compound & space group & functional & result \\
\hline
ordered K0.5Na0.5AuH3 & P4/m & r²SCAN & calculated Kane energy of the transition across the least direct gap 2.22 eV \\
cesium metaarsenite (CsAsO2) & Pbcm & r²SCAN & volume 22.7 Å³/atom \\
TlMgF3 & Pm-3m & HSE06 & calculated band gap 5.21 eV \\
AgCdSb & F-43m & linear response in PBEsol & electron-phonon coupling λ 0.65 \\